Within r2SCAN on r2SCAN+rVV10 geometries, a free-standing TiO2(100) thin film (rutile, P42/mnm, 8 cation layers) (bare surfaces) (remark: not checked against measurements; these methods wrongly put other TiO2 phases below rutile) is found to have an energy above the bulk P42/mnm rutile phase of 194.9 meV per cation.